{"formula": "KSr₃Ir₂Ta₂O₁₂", "sg": "P4₂/n", "xc": "r2SCAN", "theoretical density [g cm⁻³]": 8.20, "signed distance to the hull of all other phases (positive above) [meV per atom]": 11, "cohesive energy [eV per atom]": 6.06, "total DOS at the Fermi energy [per eV per atom]": 0.27}
{"formula": "PmCdF5", "sg": "P-1", "xc": "HSE06", "remark": "4f levels left out", "calculated Eg (direct) [eV]": 6.26, "calculated fundamental gap including spin–orbit effects [eV]": 6.16}